Relaxed structures from a DFT study of Hf on Ga's site in GaAs (F-43m)

They can include metastable forms, forms that only their symmetry keeps from distorting, and reference structures, such as a clean host or a free molecule. Many lattices were held, and may come from another functional. Learned potentials proposed many of the starting structures, and made any amorphous part.

A supercell with the defect (108 As, 107 Ga and 1 Hf atoms, net moment 1 μB), relaxed in HSE06:
216
Lattice="0 0 -17.0037 17.0042 0 0 0 -17.0043 0" pbc="T T T"
Hf 0 -16.998 -16.999
Ga 14.142 -14.147 -16.999
Ga 2.858 -2.855 -17
As 7.085 -15.587 -15.587
As 12.751 -15.59 -15.581
As 9.918 -12.752 -15.586
As 15.591 -12.756 -15.585
As 4.267 -12.739 -15.585
As 1.416 -9.919 -15.587
As 7.088 -9.915 -15.586
As 12.754 -9.919 -15.587
As 4.25 -7.085 -15.587
As 9.916 -7.089 -15.586
As 15.588 -7.084 -15.587
As 7.086 -4.252 -15.586
As 12.736 -4.264 -15.584
As 1.413 -4.248 -15.584
As 4.254 -1.414 -15.582
As 9.918 -1.416 -15.587
As 1.497 -15.52 -15.5
As 15.512 -1.485 -15.506
Ga 5.673 -14.171 -14.167
Ga 11.336 -14.171 -14.17
Ga 2.833 -11.335 -14.168
Ga 8.503 -11.335 -14.169
Ga 14.172 -11.338 -14.17
Ga 0 -8.502 -14.169
Ga 5.668 -8.501 -14.17
Ga 11.337 -8.503 -14.17
Ga 2.833 -5.667 -14.17
Ga 8.501 -5.669 -14.169
Ga 14.171 -5.669 -14.168
Ga 5.669 -2.834 -14.169
Ga 11.331 -2.834 -14.166
Ga 8.502 0 -14.168
Ga 2.876 -16.999 -14.12
Ga 0 -14.143 -14.128
Ga -0.001 -2.864 -14.128
Ga 14.134 -0.009 -14.124
As 9.917 -15.586 -12.752
As 7.086 -12.75 -12.753
As 12.752 -12.752 -12.753
As 4.252 -9.919 -12.754
As 9.919 -9.918 -12.753
As 15.586 -9.918 -12.752
As 1.418 -7.086 -12.752
As 7.085 -7.085 -12.754
As 12.752 -7.085 -12.754
As 4.251 -4.251 -12.753
As 9.917 -4.254 -12.753
As 7.087 -1.418 -12.752
As 4.282 -15.581 -12.717
As 15.582 -15.586 -12.74
As 1.421 -12.732 -12.726
As 15.582 -4.272 -12.725
As 1.42 -1.418 -12.74
As 12.723 -1.422 -12.719
Ga 11.318 -17.002 -11.317
Ga 2.838 -14.168 -11.324
Ga 8.503 -14.168 -11.337
Ga 14.167 -14.166 -11.33
Ga 5.67 -11.334 -11.336
Ga 11.335 -11.335 -11.337
Ga 17.002 -11.322 -11.32
Ga 2.837 -8.502 -11.337
Ga 8.502 -8.502 -11.337
Ga 14.168 -8.503 -11.337
Ga 0.002 -5.683 -11.32
Ga 5.669 -5.669 -11.337
Ga 11.335 -5.67 -11.336
Ga 2.837 -2.838 -11.33
Ga 8.502 -2.837 -11.336
Ga 14.165 -2.837 -11.324
Ga 0 0 -11.328
Ga 5.688 -0.003 -11.316
As 1.418 -15.586 -9.915
As 7.095 -15.583 -9.911
As 12.749 -15.585 -9.916
As 9.918 -12.751 -9.92
As 4.255 -12.748 -9.915
As 15.585 -12.748 -9.916
As 1.421 -9.911 -9.914
As 7.086 -9.918 -9.919
As 12.75 -9.918 -9.92
As 4.254 -7.086 -9.921
As 9.918 -7.086 -9.919
As 15.583 -7.093 -9.913
As 1.419 -4.255 -9.915
As 7.086 -4.253 -9.921
As 12.748 -4.256 -9.915
As 4.255 -1.419 -9.916
As 9.91 -1.421 -9.912
As 15.586 -1.418 -9.915
Ga 0 -14.166 -8.502
Ga 5.672 -14.167 -8.501
Ga 11.333 -14.167 -8.502
Ga 2.838 -11.332 -8.501
Ga 8.502 -11.335 -8.502
Ga 14.167 -11.332 -8.502
Ga 0.001 -8.502 -8.502
Ga 5.67 -8.502 -8.502
Ga 11.334 -8.502 -8.502
Ga 2.838 -5.673 -8.503
Ga 8.502 -5.669 -8.502
Ga 14.167 -5.673 -8.502
Ga 0 -2.838 -8.502
Ga 5.672 -2.838 -8.503
Ga 11.333 -2.838 -8.501
Ga 2.838 0 -8.502
Ga 8.503 -0.001 -8.501
Ga 14.166 0 -8.502
As 4.255 -15.585 -7.089
As 9.91 -15.583 -7.092
As 15.586 -15.586 -7.089
As 7.086 -12.751 -7.084
As 1.419 -12.748 -7.089
As 12.748 -12.748 -7.089
As 4.254 -9.917 -7.084
As 9.918 -9.918 -7.085
As 15.583 -9.911 -7.091
As 1.421 -7.092 -7.09
As 7.086 -7.086 -7.085
As 12.75 -7.086 -7.084
As 4.256 -4.256 -7.089
As 9.918 -4.253 -7.084
As 15.585 -4.256 -7.089
As 1.418 -1.418 -7.089
As 7.094 -1.421 -7.093
As 12.749 -1.419 -7.089
Ga 5.687 -17.002 -5.686
Ga 2.838 -14.167 -5.674
Ga 8.502 -14.168 -5.667
Ga 14.166 -14.167 -5.679
Ga 0.002 -11.321 -5.683
Ga 5.669 -11.335 -5.666
Ga 11.335 -11.334 -5.667
Ga 2.837 -8.502 -5.666
Ga 8.502 -8.502 -5.667
Ga 14.168 -8.501 -5.667
Ga 5.67 -5.67 -5.667
Ga 11.335 -5.669 -5.666
Ga 17.002 -5.683 -5.683
Ga 2.839 -2.837 -5.68
Ga 8.502 -2.837 -5.667
Ga 14.167 -2.838 -5.675
Ga 0 0 -5.675
Ga 11.318 -0.002 -5.686
As 1.422 -15.586 -4.264
As 7.087 -15.586 -4.253
As 12.724 -15.581 -4.284
As 4.251 -12.752 -4.251
As 9.917 -12.75 -4.251
As 15.582 -12.732 -4.279
As 1.418 -9.918 -4.252
As 7.085 -9.918 -4.251
As 12.751 -9.918 -4.251
As 4.252 -7.085 -4.25
As 9.919 -7.086 -4.251
As 15.586 -7.085 -4.252
As 1.422 -4.271 -4.279
As 7.086 -4.253 -4.251
As 12.752 -4.251 -4.252
As 4.28 -1.422 -4.286
As 9.917 -1.418 -4.253
As 15.583 -1.419 -4.265
Ga 14.132 -17 -2.882
Ga 0.001 -14.142 -2.877
Ga 0.001 -2.862 -2.874
Ga 2.871 -0.009 -2.879
Ga 5.669 -14.17 -2.834
Ga 11.332 -14.171 -2.837
Ga 2.833 -11.337 -2.834
Ga 8.501 -11.335 -2.834
Ga 14.171 -11.334 -2.835
Ga 0 -8.502 -2.835
Ga 5.668 -8.503 -2.834
Ga 11.336 -8.501 -2.834
Ga 2.833 -5.669 -2.835
Ga 8.502 -5.67 -2.834
Ga 14.172 -5.667 -2.833
Ga 5.672 -2.833 -2.837
Ga 11.334 -2.835 -2.835
Ga 8.502 0 -2.835
As 15.51 -15.519 -1.503
As 1.486 -1.479 -1.498
As 4.254 -15.59 -1.423
As 9.918 -15.587 -1.417
As 1.413 -12.756 -1.42
As 7.086 -12.752 -1.418
As 12.737 -12.739 -1.42
As 4.251 -9.919 -1.417
As 9.915 -9.914 -1.418
As 15.588 -9.919 -1.417
As 1.416 -7.084 -1.417
As 7.087 -7.089 -1.418
As 12.753 -7.084 -1.418
As 4.266 -4.263 -1.419
As 9.918 -4.252 -1.418
As 15.591 -4.248 -1.42
As 7.085 -1.416 -1.417
As 12.75 -1.414 -1.423
Ga 8.502 -14.169 0
Ga 2.862 -14.148 -0.007
Ga 0 -11.338 0
Ga 5.677 -11.328 0
Ga 11.327 -11.328 0.001
Ga 2.835 -8.502 0
Ga 8.502 -8.502 0
Ga 14.17 -8.502 0
Ga 0 -5.667 0
Ga 5.676 -5.675 0.001
Ga 11.328 -5.676 0
Ga 14.143 -2.857 -0.006
Ga 8.502 -2.835 0
Ga 5.669 0 0
Ga 11.336 0 0
